Calculated properties

RPBE//rev-vdW-DF2 predicts that the reaction MoH2(EtCp)2* + O* → MoH2(cyclo[C(CH2CH2)CHCHCHCH])(EtCp)* + OH* on Mo(110) (remark: this method puts whole depositions too far uphill) has a surface reaction energy ΔE, each adsorbate in its own cell of 0.95 eV. DFT (PBEsol) predicts that yttrium and tantalum co-doped tetragonal-phase Hf0.5Zr0.5O2 (P42/nmc), at 6.25% and 6.25% of cation sites, respectively (epitaxially strained to the (001) plane of the polar phase at -2% biaxial strain, in its own lowest-energy orientation, single Hf14Zr14Y2Ta2O64 SQS) (remark: the same calculation in r2SCAN+rVV10 missed its lab check; functionals disagree widely) has a direction-averaged clamped-strain static permittivity of 53.6, a zero-frequency relative permittivity along the film normal at constant strain, with the tetrad axis parallel to the normal of 23.1, a smallest principal component of the clamped static dielectric tensor of 22.8, an intermediate principal static dielectric constant at constant strain of 65.3 and a highest principal static relative permittivity at constant strain of 72.7.